Compound  Symmetry  System  Theory  Result
hexagonal Mo2Ru3Ni  P-6m2, #187  (11-20) surface plane, 6.8 Å film  HSE06  calculated band gap 0.0 eV
triclinic In2SiS2Se  P-1, #2  -  r2SCAN+rVV10  formation energy from the elements -0.6 eV/atom
monoclinic Ba2Mn2As2O  C2/m, #12  -  PBEsol+DMFT  largest long-lived d-shell local moment in the paramagnetic state 4.667 Bohr magnetons; max. instantaneous d moment 4.705 Bohr magnetons
tetragonal MgLaCoAl2  P4/mmm, #123  nickel-for-cobalt substitution, 1 in 8  r2SCAN  substitution energy -0.2 eV